Calculated properties

With r2SCAN, we obtain for Sr2Cu2S3 [C2/m] (at 300 K) a median phonon mean free path for heat conduction of 20 nm, a median phonon group velocity (heat-carrying modes) of 2.1 km s⁻¹ and a median lifetime of heat-carrying phonons of 8.8 ps.
Calculations on n-type carriers in tetragonal Ga3Ir [P4_2/mnm] with HSE06 + spin-orbit coupling yield a Seebeck coefficient α for a doping density of 1e+18/cm³ at 900 K of 1 μV K⁻¹, a Seebeck coefficient α for a doping density of 1e+19/cm³ at 900 K of -6 μV K⁻¹, a Seebeck coefficient α for a doping density of 1e+20/cm³ at 900 K of -70 μV K⁻¹ and a Seebeck coefficient α for a doping density of 1e+21/cm³ at 900 K of -106 μV K⁻¹.
Calculations on Sr2Hf7O16 [R-3] (at 300 K) with r2SCAN yield a phonon thermal conductivity (κ_ph) of 5.9 W/(m K), an isotopically pure lattice thermal conductivity of 5.9 W/(m K), a lattice thermal conductivity at a grain size of 100 nm of 3.8 W/(m K), a thermal diffusivity α (lattice only) of 2.3 mm²/s, a volumetric heat capacity at constant volume of 2.57 MJ/(m³ K) and a heat-capacity-weighted anharmonic phonon linewidth as a percentage of frequency of 2.4.
Calculations on KLiSO4 [P31c] with r2SCAN yield an rms thermal displacement of K atoms parallel to c at 298 K of 0.131 angstrom, a u_rms of K perpendicular to c at 298 K of 0.144 angstrom, an rms thermal displacement of Li atoms parallel to c at 298 K of 0.124 angstrom, a u_rms of Li perpendicular to c at 298 K of 0.132 angstrom, an rms thermal displacement of S atoms parallel to c at 298 K of 0.100 angstrom and a u_rms of S perpendicular to c at 298 K of 0.106 angstrom.
Calculations on orthorhombic LaOSe [Cmce] (temperature: 300 K) with r2SCAN yield a cubic anharmonic force as a percentage of the harmonic force at classical thermal displacements of 17, a % of heat-carrying phonon scattering from 4ph processes of 8 and an off-diagonal contribution to lattice thermal conductivity in percent of 8.
With r2SCAN, we obtain for orthorhombic HgP2 [Pna2_1] (temperature: 300 K) a cutoff frequency for 50% of the phonon heat transport in 100 nm grains of 49 cm-1 and a cutoff frequency for 90% of the phonon heat transport in 100 nm grains of 186 cm-1.
Calculations on tetragonal V2Mg2SrO8 [I4_1cd] with r2SCAN yield a frequency of the highest phonon mode of 954 cm-1, a mean phonon frequency of 397 cm-1, a Debye temperature from the mean lattice vibrational frequency of 761 K, a maximum phonon gap of 262 cm-1, an energy of zero-point lattice vibrations of 73.8 meV/atom and a specific heat c_v at 298 K of 0.647 J/(g K).
Calculations on GaAl(PO4)2 [C2] with HSE06 yield a high-frequency dielectric constant of 2.25, a refraction index of 1.50, a birefringence magnitude of 0.007, an electronic zero-frequency reflectivity R(0) of 0.040 and a high-frequency polarizability α_∞ of 12.0 Å³ per formula unit.